{"compound": "Pb3CdS4", "space_group": "No. 44", "method": "DFT (PBEsol)", "computed band-gap energy [eV]": 0.76}
{"compound": "(100) ScNiSn surface", "space_group": "No. 62", "system": "13.2 Å thick film", "method": "HSE12", "computed band-gap energy [eV]": 0.00}
{"compound": "Ag3Zn3In", "space_group": "P63/m", "system": "(0001) surface, 7.0 Å film", "method": "HSE06 hybrid DFT", "computed band-gap energy [eV]": 0.00}
{"compound": "ZrTiZnGa", "space_group": "I-4m2", "system": "(100) surface, 6.2 Å film", "method": "HSE06 hybrid DFT", "computed band-gap energy [eV]": 0.00}
{"compound": "(10-10) Pt5Ni surface", "space_group": "No. 189", "system": "16.3 Å thick film", "method": "HSE06 hybrid DFT", "computed band-gap energy [eV]": 0.00}
{"compound": "AuGa2", "system": "(111)-oriented film, ≈10-Å-thick layer", "method": "DFT-LDA", "computed band-gap energy [eV]": 0.00}
{"compound": "(110) MgPd2Cu surface", "space_group": "No. 225", "system": "4.3 Å thick film", "method": "HSE06 hybrid DFT", "computed band-gap energy [eV]": 0.00}
{"compound": "(11-20) SrMgPd4Sn2 surface", "space_group": "No. 166", "system": "11.3 Å thick film", "method": "HSE06 hybrid DFT", "computed band-gap energy [eV]": 0.00}
{"compound": "ScAgP2Se6", "space_group": "No. 163", "system": "atomically thin sheet, 1 layer thick", "method": "DFT-LDA", "computed band-gap energy [eV]": 1.67}
{"compound": "CoPtPdNi5", "space_group": "No. 123", "method": "OFR2", "computed band-gap energy [eV]": 0.00}
{"compound": "CaPd2In7", "space_group": "I4/mmm", "system": "(100) surface, 4.6 Å film", "method": "HSE12", "computed band-gap energy [eV]": 0.00}
{"compound": "Cd2SPo", "space_group": "No. 122", "method": "r2SCAN meta-GGA", "computed band-gap energy [eV]": 0.43}
{"compound": "MoCoP", "space_group": "No. 62", "method": "HSE06 hybrid DFT", "computed band-gap energy [eV]": 0.00}
{"compound": "NiAgCu2", "space_group": "No. 166", "method": "HSE06 hybrid DFT", "computed band-gap energy [eV]": 0.00}
{"compound": "LaY5As6", "space_group": "No. 12", "method": "MS2", "computed band-gap energy [eV]": 0.00}
{"compound": "(11-20) Ru2RhCoAl4 surface", "space_group": "No. 160", "system": "6.2 Å thick film", "method": "HSE06 hybrid DFT", "computed band-gap energy [eV]": 0.00}